Q: What does LDA give for AgGaSn (I4mm, No. 107) ((001) plane strained biaxially by -1%)?
A: The mean density of states in a window of roughly ±0.2 eV centred on E$_F$ is 0.415 states/eV per atom.